{"compound": "Al3GaIn2N6", "space_group": "Pm, #6", "system": "Si-for-N substitution (Si_N) (site 2 of 6), x_Si = 16.7%", "method": "mBJ", "remark": "doubtful", "net spin moment of the cell [μB]": 0.250, "largest spin moment on one atom [μB]": 0.066}
{"compound": "alpha-triphosphorus pentanitride", "space_group": "C2/c, #15", "system": "Ge-for-P substitution (Ge_P) (site 1 of 2), substituted fraction x = 1/12", "method": "PBEsol+D3(BJ)", "remark": "doubtful: the moment doesn't fit the electron count, so bands are partly filled on this k-mesh", "net spin moment of the cell [μB]": 0.875, "largest spin moment on one atom [μB]": 0.083}
{"compound": "GaNaCs2F6", "space_group": "R-3m, #166", "system": "Sr-for-Cs substitution (Sr_Cs) (19-fold site), substituted fraction x = 1/8", "method": "DFT-r2SCAN", "net spin moment of the cell [μB]": 1}
{"compound": "gamma-gallium selenide", "space_group": "R3m, #160", "system": "vanadium-for-Ga substitution (site 2 of 2), x_V = 7.14%", "method": "rVV10", "net spin moment of the cell [μB]": 2.003, "largest spin moment on one atom [μB]": 1.799}
{"compound": "Pt5Pu", "space_group": "F-43m, #216", "system": "Au-for-Pt substitution (Au_Pt) (6-fold site), substituted fraction x = 1/20", "method": "DFT-PBEsol", "remark": "not the ground state; doubtful", "net spin moment of the cell [μB]": 15.62}
{"compound": "RbNaO", "space_group": "P4/nmm", "system": "neutral Rb vacancy, 24-atom cell", "method": "DFT-PBEsol", "net spin moment of the cell [μB]": 1, "largest spin moment on one atom [μB]": 0.091}
{"compound": "monoclinic indium germanate", "system": "Rh-for-Ge substitution (Rh_Ge), substituted fraction x = 1/8", "method": "DFT-PBEsol", "net spin moment of the cell [μB]": 1, "largest spin moment on one atom [μB]": 0.482}
{"compound": "ZnTlCl3", "space_group": "Cc, #9", "system": "neutral Cl monovacancy (V_Cl) (site 1 of 3), 30-site supercell", "method": "DFT-PBEsol", "net spin moment of the cell [μB]": 1, "largest spin moment on one atom [μB]": 0.157}